Task: estimate the HSE06//r2SCAN+rVV10 result for the removal of one surface atom as SrCl2(g) on tetragonal SrTiO3(001) (TiO2 termination), clean at the outset, carrying 7.4 adsorbed HCl per nm² (in-plane supercell area: 1.21 nm2) (remark: not checked against measurements; a rebuilt layer, which a real surface needn't reach; an upper bound).
Answer: removal energy of the most easily removed site found, with surface species providing any ligands 3.01 eV